r²SCAN+U gives Ca2Cr3O8 (P-1, No. 2) a net magnetic moment μ of 0.46 μ_B/atom. r²SCAN gives AlPtTm (Pnma, No. 62) an elastic modulus c11 of 179 GPa, an elastic modulus c12 of 93.2 GPa, an elastic modulus c13 of 98.7 GPa, an elastic modulus c22 of 207 GPa, an elastic modulus c23 of 102 GPa and an elastic modulus c33 of 187 GPa. r²SCAN gives TaV6W5 (Immm, No. 71) a plasma frequency of 6.53 eV, a root-mean-square Fermi velocity of 4.93 ×10⁵ m/s, a ρλ of 6.31 ×10⁻¹⁶ Ω m², a ħω_p,min of 6.10 eV, a ħω_p (max) of 7.25 eV and a product of resistivity and electron mean free path along the most favourable axis of 5.22 ×10⁻¹⁶ Ω m². r²SCAN with spin–orbit coupling gives Cs3Sb2Br9 (P-3m1) a valence-band spin-splitting energy of 0.00 meV, a valence-band spin-splitting strength α_v of 0.00 eV Å, a spin-orbit-induced spin splitting in the conduction band of 0.00 meV and a spin-splitting coefficient α for conduction electrons of 0.00 eV Å. r²SCAN with spin–orbit coupling gives CsPS2Se (Immm, No. 71) a valence-band spin-splitting energy of 0.00 meV, a valence-band spin-splitting strength α_v of 0.00 eV Å, a spin-orbit-induced spin splitting in the conduction band of 0.00 meV and a spin-splitting coefficient α for conduction electrons of 0.00 eV Å. r²SCAN gives ZrTi2AgN (P4/mmm) an average partial charge on zirconium by Bader partitioning of 1.53 e, an average partial charge on titanium by Bader partitioning of 1.23 e, an average partial charge on silver by Bader partitioning of -1.90 e and an average partial charge on nitrogen by Bader partitioning of -2.08 e. r²SCAN+U shifted to the HSE06 gap predicts that Cr2La2O7Ra (I4/mmm, No. 139) has a refractive index in the long-wavelength limit of 2.14, a high-frequency dielectric constant of 4.59, a refractive index at a wavelength of 589 nm of 2.19, a Δn (long-wavelength limit) of 0.053, a Δn(589 nm) of 0.059 and a ν_d of 32. r²SCAN predicts that CdPtSr (Pnma, No. 62) has an optical reflectivity R at 450 nm of 49 %, an optical reflectivity R at 550 nm of 47 %, an optical reflectivity R at 633 nm of 52 % and an optical reflectivity R at 650 nm of 53 %. r²SCAN+rVV10 shifted to the HSE06 gap predicts that K3As2Br9 (P-3m1) has a calculated offset of the absorption onset above the band gap of 0.06 eV, a lowest photon energy with direct absorption coefficient α_dir ≥ 10 μm⁻¹ of 2.80 eV, a direct-transition absorption coefficient α(589 nm) of 0.00 per μm and an ideal PCE at 0.5 μm absorber thickness (direct transitions only) of 12.4 %. r²SCAN shifted to the HSE06 gap gives RaCuP2O7 (P-1) a refractive index n_b at 589 nm of 1.64, a 589 nm index of refraction with vibration direction nearly normal to (001) of 1.69 and a n(589 nm) for E ⊥ bc of 1.75. r²SCAN+rVV10 predicts that SrLaAuSe2S (Cmcm) has a shear modulus of 26.2 GPa, an elastic modulus (E) of 67.9 GPa, a Poisson's ratio ν of 0.29, a theoretical density of 6.62 g cm⁻³, a bulk modulus under hydrostatic loading of 54.7 GPa and a Ranganathan–Ostoja-Starzewski anisotropy index of 0.50. r²SCAN+rVV10 predicts that MoSSe3W (P3m1, No. 156) has an E above hull of 26 meV per atom, an E_coh of 5.00 eV/atom, a theoretical density of 7.60 g cm⁻³ and a formation enthalpy with spin-orbit coupling of -0.721 eV/atom. r²SCAN gives B2SnTa3 (P63/mmc, No. 194) a N_5d(E_F) of Ta in states/(eV·Ta atom) of 0.46, a N_5s(E_F) of Sn in states/(eV·Sn atom) of 0.009, a N_5p(E_F) of Sn in states/(eV·Sn atom) of 0.15 and a N_2p(E_F) of B in states/(eV·B atom) of 0.056. r²SCAN gives Ba4CaZr5O15 (P4/mmm) a conduction-band effective mass of 0.59 mₑ. r²SCAN gives Al4DyNi (Cmcm, No. 63) an elastic modulus c44 of 57.2 GPa, an elastic modulus c55 of 90.4 GPa and an elastic modulus c66 of 74.4 GPa. r²SCAN gives Cu5Ga7Mg (Imm2, No. 44) (remark: metallic, and in good metals electrons carry most of the heat) a Pugh's ratio B/G of 2.44, a speed of sound (longitudinal) of 4.62 km s⁻¹, a transverse wave speed c_T of 2.38 km s⁻¹, a Debye-averaged speed of sound of 2.66 km s⁻¹, a T_Debye of 325 K and a glass limit of κ_lat of 0.88 W m-1 K-1.